Simulation summary

With HSE12s, we obtain for neutral antisite Sc on the Mo sublattice (next to 6 Mo and 2 Sc) in Mo5Sc (space group Cmmm, No. 65) (36 atoms per supercell) an electronic density of states near the Fermi level (within about 0.4 eV) of 0.579 states/eV per atom. With GGA-PBEsol, we obtain for a film, in (001) orientation, of MnAsSe (~8 Å thick, indexed on the ordered crystal's axes) an E_vac − EF of 4.9 eV. Calculations on Ni3Co2 (space group I4/mmm, No. 139) with SevenNet-l3i5 (machine-learned potential) yield a V/N of 11 A^3/atom. With GGA-PBEsol, we obtain for Cu2Np2RbCsS6 (space group Amm2, No. 38) a V/N of 24 A^3/atom. Calculations on neutral antisite P on the In sublattice in Ga3InP3As (space group Amm2, No. 38) (32 atoms per supercell) with r²SCAN yield an average outward displacement of the defect's nearest neighbors of -0.081 Å and a greatest distance moved by any host atom of 0.176 Å. With HSE03, we obtain for Ti4MgS8 (space group R-3m, No. 166) an electronic density of states near the Fermi level (within about 0.4 eV) of 0.367 states/eV per atom. With GGA-PBEsol, we obtain for SnLiRbCl6 (space group P312, No. 149) (remark: doubtful) a harmonic mean of the directional hole effective masses of 5.495 m_0. Calculations on the (100) surface of Cu2InAlS2Se2 (space group C2) (5.5 Å film) with HSE yield a theoretical Eg of 2.2 eV. With GGA-PBEsol, we obtain for Nb substituting for Ta in Zr3TaSi2 (space group Fmm2) (1 in 6) a substitution energy of -0.1 eV. With DFT-LDA, we obtain for a neutral O vacancy defect (next to 3 Cr and 2 Mg) in CaTi2O4-type magnesium chromite (42 atoms per supercell) (remark: not the ground state) a theoretical E_gap (HOMO-LUMO) of 0.050 eV. With optB88-vdW, we obtain for the neutral N interstitial in Ir2SrSi2 (space group I4/mmm, No. 139) (25 atoms per supercell) an electronic density of states near the Fermi level (within about 0.4 eV) of 0.300 states/eV per atom. With GGA-PBEsol, we obtain for neutral antisite S on the Si sublattice in Sc5SiS5 (space group C2/m, No. 12) (44 atoms per supercell) an electronic density of states near the Fermi level (within about 0.4 eV) of 0.264 states/eV per atom. Calculations on HgCd2SeTe2 (space group P3m1, No. 156) with r²SCAN yield a lattice parameter a of 4.544 Å and a c lattice constant of 22.25 Å. Calculations on AlCu2Ti (110) (space group Fm-3m, No. 225) (4.2 Å thick film) with r²SCAN yield a theoretical Eg of 0.0 eV. With HSE12, we obtain for a 2D slab of α-zirconium diiodide (4L) an electron affinity (EA) of 3.5 eV. With GGA-PBEsol, we obtain for neutral antisite Bi on the S sublattice in a sheet of Bi2S2Se (supercell size: 35 atoms, reference: pure elements) a formation energy E_f of 1.6 eV.